TaCo₂ [Fd3̄m] / OFR2 / net magnetic moment μ 0.22 μB per atom